With TASK, we obtain for an O dangling bond (backed by one Si) near the interface of amorphous SiO2 on monolayer MoS2 (0.7 Å into the amorphous SiO2 from interface 2) (remark: one site in one model; includes a wider rearrangement of the stack; the defect moves or rebonds away from this site; the same calculation in HSE06 missed its lab check) a (+1/-1) charge transition level above the VBM of monolayer MoS2 of 0.30 eV.